Calculated properties

When the (11-20) surface of Nb4B2SnGe (space group P-6m2) (6.5 Å film) is calculated with PET-OMat-S (machine-learned potential), the surface energy is 2.28 J/m².
When a (10-11)-oriented surface of 4H hexagonal Ag (4.2-Å-thick slab) is calculated with SCC-DFTB (tight binding), the density of states within about 0.2 eV of the Fermi level is 0.415 states/eV per atom.